Computed values

* gas-phase reaction AlMe2(dmp) → AlMe2 + dmp, dmp: 3-dimethylaminopropyl: PBE0-D3(BJ) (remark: not checked against measurements) bond dissociation enthalpy at 298 K 411.9 kJ/mol, reaction entropy at 298 K and 1 bar 224 J/(mol K)
* gas-phase reaction Rh(MeCp)(chd) → Rh(chd) + MeCp, chd: 1,3-cyclohexadiene: r²SCAN-D4//PBE0-D3(BJ) (remark: not checked against measurements; a structure keeps a stray imaginary mode) bond dissociation enthalpy at 298 K 436.6 kJ/mol
* gas-phase reaction ZnH(SiH3) → ZnH + SiH3: CCSD(T)//PBE0-D3(BJ) bond dissociation enthalpy at 298 K 294.5 kJ/mol
* gas-phase reaction PH2Cl → PH2 + Cl: ωB97M-V//PBE0-D3(BJ) bond dissociation enthalpy at 298 K 333.0 kJ/mol, Gibbs energy of reaction at 298 K and 1 bar 297 kJ/mol, Gibbs energy of reaction at 500 K and 1 bar 272 kJ/mol, Gibbs energy of reaction at 700 K and 1 bar 246 kJ/mol